Calculated properties

otherwise H-covered Si(001)-2×1, with its top two layers of Ge, reaction B2H6(g) → BH3* + BH3(g) (dissociative adsorption) at the two atoms of one dimer (bare Ge and bare Ge), 2.36 nm² cell by r2SCAN+rVV10 (remark: the saddle covers only part of the step) → d(B–Ge) at the TS (bond formed) 2.40 Å, TS bond length of the B–B bond that is cleaved 1.90 Å, TS bond length of the shorter of the two B–H bonds that are cleaved 1.34 Å, transition-state interatomic distance of the B–H bond broken in the reaction, larger of two values 1.81 Å, lower-bound estimate of the transition structure's imaginary frequency 332 cm-1
clean Ge(001)-2×1, reaction BH3(g) → BH2* + H* (dissociative adsorption; BH2 goes to the Ge atom and H to the Sn atom) at neighbouring atoms of two dimers in one row (bare Ge and bare Sn), 2.56 nm² cell by r2SCAN+rVV10 → d(B–Ge) at the TS (bond formed) 2.07 Å, d(H–Sn) at the TS (bond formed) 1.80 Å, transition-state interatomic distance of the B–H bond broken in the reaction 2.09 Å, lower-bound estimate of the transition structure's imaginary frequency 476 cm-1